{"compound": "electron-impact fragmentation of MnI(CO)5 gas into the cation Mn(CO)5⁺ and the atomic anion I⁻", "method": "ωB97M-V//ωB97X-D3(BJ)", "remark": "not checked against measurements; far from the other functionals", "thermochemical threshold energy at 0 K [eV]": 6.53}
{"compound": "the gas-phase dissociative ionization e⁻ + Pt(MeCp)Me → PtMe⁺ + MeCp + 2 e⁻", "method": "r2SCAN-D4//ωB97X-D3(BJ)", "remark": "not checked against measurements; a ground state's spin is unsure; lacks the spin-orbit correction", "thermochemical threshold energy at 0 K [eV]": 11.56}
{"compound": "gas-phase electron-impact dissociative ionization H2O2 + e⁻ → H⁺ + HO2 + 2e⁻", "system": "parent molecule: hydrogen peroxide", "method": "B2GP-PLYP-D3(BJ)//ωB97X-D3(BJ)", "remark": "this method's mean absolute error is over its lab check's limit", "thermochemical threshold energy at 0 K [eV]": 17.12}
{"compound": "gas-phase dissociative ionization e⁻ + CF3NO → CF2NO⁺ (much stretched) + F + 2 e⁻", "system": "parent molecule: trifluoronitrosomethane", "method": "CCSD(T)//ωB97X-D3(BJ)", "remark": "a ground state's spin is unsure; DFT may falsely share the charge between the ion's pieces", "thermochemical threshold energy at 0 K [eV]": 13.91}
{"compound": "the gas-phase dissociative ionization e⁻ + n-C3F7OCH3 → C2F5⁺ + CH3OCF2 + 2 e⁻", "system": "parent molecule: heptafluoropropyl methyl ether", "method": "B2GP-PLYP-D3(BJ)//ωB97X-D3(BJ)", "remark": "this method's mean absolute error is over its lab check's limit", "thermochemical threshold energy at 0 K [eV]": 13.08}
{"compound": "electron-impact fragmentation of TaCl3Br gas into the cation TaCl3⁺ and the atomic anion Br⁻", "method": "PBE0-D3(BJ)//ωB97X-D3(BJ)", "remark": "not checked against measurements", "thermochemical threshold energy at 0 K [eV]": 8.02}
{"compound": "gas-phase dissociative electron attachment e⁻ + CH2=C=CH2 → CH2C≡CH⁻ + H", "system": "parent molecule: allene", "method": "CCSD(T)//ωB97X-D3(BJ)", "remark": "not checked against measurements", "thermochemical threshold energy at 0 K [eV]": 2.94}
{"compound": "electron-impact fragmentation of LaBr2(NH2) gas into the positive ion LaBr2⁺ and the negative ion NH2⁻", "method": "ωB97M-V//ωB97X-D3(BJ)", "remark": "not checked against measurements", "thermochemical threshold energy at 0 K [eV]": 9.57}
{"compound": "the gas-phase dissociative electron attachment e⁻ + BCl2(PH3) → BCl2⁻ + PH3", "method": "B2GP-PLYP-D3(BJ)//ωB97X-D3(BJ)", "remark": "not checked against measurements", "thermochemical threshold energy at 0 K [eV]": -0.36}
{"compound": "gas-phase dissociative ionization e⁻ + 1-C6H12 → CH2CHCH2CH2⁺ (rearranged) + C2H5 + 2 e⁻", "system": "parent molecule: 1-hexene", "method": "CCSD(T)//ωB97X-D3(BJ)", "thermochemical threshold energy at 0 K [eV]": 10.47}
{"compound": "electron-attachment-induced CHF2 loss from gas-phase CHF2CF2CHF2 giving CHF2CF2⁻", "system": "parent molecule: 1,1,2,2,3,3-hexafluoropropane", "method": "r2SCAN-D4//ωB97X-D3(BJ)", "remark": "not checked against measurements", "thermochemical threshold energy at 0 K [eV]": 2.21}
{"compound": "the gas-phase dissociative ionization e⁻ + Si(OH)2(OMe)2 → Si(OH)2(OMe) + OCH3⁺ (rearranged) + 2 e⁻", "method": "CCSD(T)//ωB97X-D3(BJ)", "remark": "not checked against measurements", "thermochemical threshold energy at 0 K [eV]": 12.55}
{"compound": "gas-phase dissociative ionization e⁻ + InH(NMe2) → In(NMe2) + H⁺ + 2 e⁻", "method": "B2GP-PLYP-D3(BJ)//ωB97X-D3(BJ)", "remark": "not checked against measurements", "thermochemical threshold energy at 0 K [eV]": 14.50}
{"compound": "gas-phase dissociative ionization e⁻ + HfEt(NMe2)3 → Hf(NMe2)3 + C2H5⁺ + 2 e⁻", "method": "B2GP-PLYP-D3(BJ)//ωB97X-D3(BJ)", "remark": "not checked against measurements", "thermochemical threshold energy at 0 K [eV]": 11.31}
{"compound": "gas-phase ion-pair formation e⁻ + GaMe2(O2CH) → GaMe2⁺ + O2CH⁻ + e⁻", "method": "CCSD(T)//ωB97X-D3(BJ)", "remark": "not checked against measurements", "thermochemical threshold energy at 0 K [eV]": 7.67}
{"compound": "gas-phase ion-pair formation e⁻ + BCl2(NMe2) → BCl(NMe2)⁺ + Cl⁻ + e⁻", "method": "ωB97M-V//ωB97X-D3(BJ)", "remark": "not checked against measurements", "thermochemical threshold energy at 0 K [eV]": 7.93}
{"compound": "gas-phase dissociative electron attachment e⁻ + Mo(NtBu)Br → Mo(NtBu) + Br⁻", "method": "PBE0-D3(BJ)//ωB97X-D3(BJ)", "remark": "not checked against measurements; a ground state's spin is unsure", "thermochemical threshold energy at 0 K [eV]": 1.41}
{"compound": "dissociative electron ionisation of an isolated ReOF5 molecule into ReOF4⁺, atomic fluorine and 2 outgoing electrons", "method": "ωB97M-V//ωB97X-D3(BJ)", "remark": "not checked against measurements", "thermochemical threshold energy at 0 K [eV]": 13.23}
{"compound": "the gas-phase dissociative ionization e⁻ + AlCpCl2 → AlCl2 + Cp⁺ + 2 e⁻", "method": "PBE0-D3(BJ)//ωB97X-D3(BJ)", "remark": "not checked against measurements", "thermochemical threshold energy at 0 K [eV]": 11.61}
{"compound": "the gas-phase dissociative electron attachment e⁻ + InHCl2 → InHCl⁻ + Cl", "method": "ωB97M-V//ωB97X-D3(BJ)", "remark": "not checked against measurements", "thermochemical threshold energy at 0 K [eV]": 1.76}
{"compound": "dissociative electron ionisation of an isolated AsOF molecule into AsF⁺, atomic oxygen and 2 outgoing electrons", "method": "r2SCAN-D4//ωB97X-D3(BJ)", "remark": "not checked against measurements", "thermochemical threshold energy at 0 K [eV]": 15.00}
{"compound": "gas-phase dissociative ionization e⁻ + SnCl3(SMe) → SnCl3⁺ + SMe + 2 e⁻", "method": "ωB97M-V//ωB97X-D3(BJ)", "remark": "not checked against measurements", "thermochemical threshold energy at 0 K [eV]": 11.41}
{"compound": "H-loss channel forming CHFBr⁻ in DEA to gaseous CH2FBr", "method": "ωB97M-V//ωB97X-D3(BJ)", "remark": "not checked against measurements", "thermochemical threshold energy at 0 K [eV]": 2.83}
{"compound": "Br-loss channel forming AlF2⁻ in DEA to gaseous AlF2Br", "method": "CCSD(T)//ωB97X-D3(BJ)", "remark": "not checked against measurements", "thermochemical threshold energy at 0 K [eV]": 2.28}
{"compound": "gas-phase dissociative ionization e⁻ + AlMe2(CH2tBu) → AlMe(CH2tBu) + CH3⁺ + 2 e⁻", "method": "ωB97M-V//ωB97X-D3(BJ)", "remark": "not checked against measurements", "thermochemical threshold energy at 0 K [eV]": 13.37}
{"compound": "gas-phase dissociative ionization e⁻ + BEt2Cl → BEtCl⁺ + C2H5 + 2 e⁻", "method": "r2SCAN-D4//ωB97X-D3(BJ)", "remark": "not checked against measurements", "thermochemical threshold energy at 0 K [eV]": 10.64}
{"compound": "gas-phase dissociative ionization e⁻ + Ru(CO)3(tBu-dad) → Ru(CO)2(tBu-dad) + CO⁺ + 2 e⁻", "system": "tBu-dad: 1,4-di-tert-butyl-1,4-diazabutadiene", "method": "PBE0-D3(BJ)//ωB97X-D3(BJ)", "remark": "not checked against measurements; a ground state's spin is unsure", "thermochemical threshold energy at 0 K [eV]": 15.54}
{"compound": "O-loss channel forming CoH2⁻ in DEA to gaseous Co(O)H2", "method": "r2SCAN-D4//ωB97X-D3(BJ)", "remark": "not checked against measurements; the double hybrid and the other functionals disagree; a species has a lower, rearranged form; the neutral has a lower form", "thermochemical threshold energy at 0 K [eV]": 2.34}
{"compound": "gas-phase ion-pair formation e⁻ + GeMeI3 → GeMeI2⁺ + I⁻ + e⁻", "method": "CCSD(T)//ωB97X-D3(BJ)", "remark": "not checked against measurements", "thermochemical threshold energy at 0 K [eV]": 6.82}
{"compound": "electron-attachment-induced CO loss from gas-phase SnCl2(CO) giving SnCl2⁻", "method": "B2GP-PLYP-D3(BJ)//ωB97X-D3(BJ)", "remark": "not checked against measurements", "thermochemical threshold energy at 0 K [eV]": -1.36}
{"compound": "gas-phase electron-impact dissociative ionization WH2Cl2 + e⁻ → Cl⁺ + WH2Cl + 2e⁻", "method": "PBE0-D3(BJ)//ωB97X-D3(BJ)", "remark": "not checked against measurements", "thermochemical threshold energy at 0 K [eV]": 17.41}
{"compound": "gas-phase electron-impact dissociative ionization SiHFCl + e⁻ → F⁺ + SiHCl + 2e⁻", "method": "PBE0-D3(BJ)//ωB97X-D3(BJ)", "remark": "not checked against measurements", "thermochemical threshold energy at 0 K [eV]": 22.57}